First-principles data

monoclinic ordered Ge0.75Si0.25O2 in P2/m, monoclinic (+1.6% biaxial strain in the (010) plane) was studied in PBEsol, where its average volume per atom equals 9 Å³/atom.